Simulation summary

substitutional Cl at the O site in a-InGaZnO with In:Ga:Zn = 2:3:1, on the oxygen site formerly bound to gallium at 1.86 Å, zinc at 2.05 Å and indium at 2.10 and 2.30 Å, Fermi energy at the conduction band edge, with respect to ½Cl$_{2}$ and ½O$_{2}$ by hybrid DFT (HSE06) (remark: a learned potential made the glass; not checked against measurements; one site in one model) -> formation energy (charge +1) 2.50 eV
chain-C6 adsorbed on Al-terminated Al3Ti(110), chain-C6: a chain of bare carbon atoms by r²SCAN+rVV10//rev-vdW-DF2 (remark: the same calculation in rev-vdW-DF2 missed its lab check) -> formation energy (against CH4(g) and H2(g)) 11.27 eV